{"formula": "Mo_4 supported on adsorbate-free hexagonal-phase La2O3(0001)", "case": "lowest heaped or upright form", "xc": "r2SCAN+rVV10", "shortest intracluster Mo–Mo distance [Å]": 2.27, "shortest distance to a surface O atom [Å]": 2.07, "net Bader charge of the cluster [e]": 0.36, "total Hirshfeld spin moment of the cluster [Bohr magnetons]": 2.2, "adhesion energy relative to the free cluster frozen in its supported geometry (positive = bound) [eV]": 5.63}